{"compound": "hafnium zirconium nitride HfZr₂N₃", "space_group": "P3̄m1", "method": "GGA-PBE", "D(E) averaged from about 0.4 eV below to about 0.4 eV above E_F [states/eV per atom]": 0.317}
{"compound": "LuNi2B2C", "space_group": "I4/mmm", "method": "GGA-PBE", "remark": "doubtful: the average over energy may be far from the value at the Fermi level itself, and can even change the other way", "D(E) averaged from about 0.4 eV below to about 0.4 eV above E_F [states/eV per atom]": 0.407}